First-principles data

According to DFT (r2SCAN), a neutral platinum-on-ruthenium antisite in Ti2RuPt5 in Pbam, #55 (32-atom cell) has a DOS within ~0.4 eV of E_F of 0.472 states/eV per atom.
According to DFT-PBEsol, a (10-10) slab of Nb6C5N in P-31m, #162 (9.2 Å film) has an E_vac − E_F of 4.2 eV.